Simulation summary

Formula; Case; Functional; Remark; Result
low-density non-crystalline InGaZnO4 (mass density 5.24 g/cm³); "9 O atoms (those within 4 Å of the defect) at interstitial H (charge -1; as H on metal; nearest metals Zn at 1.6 Å, Zn at 1.7 Å, In at 3.3 Å, Zn at 3.4 Å and Zn at 3.4 Å)"; DFT-r2SCAN; "not checked against measurements; a learned potential made the glass; usually not the lowest form at this charge; without the cell's charged background, about 0.2 eV higher per unit of positive charge"; initial-state ⟨E_B(defect) − E_B(no defect)⟩ for the O 1s level of the same atoms -0.11 eV
a-SiO2 with OH coverage of 4.1 nm⁻²; "C atom (in C2H7NSi; bonded to 3 H and N; one of 2 alike) of the adsorbed product of the step O-H* + O-SiH(NMe2)2* → (O)2SiH(NMe2)* + HNMe2 (earlier: SiH(NMe2)3 binds at O-H and loses NMe2 as HNMe2), coverage 0.69 per nm²"; r2SCAN+rVV10; "one small patch, and a learned potential made the glass; the surface is metastable, as it has a lower form; the product may have lower forms"; "shortest C–H bond 1.09 Å; length of the longest carbon–hydrogen bond 1.10 Å; C-N bond distance 1.45 Å; height along the surface normal, measured from the adsorbate-free slab's topmost heavy atom 2.6 Å"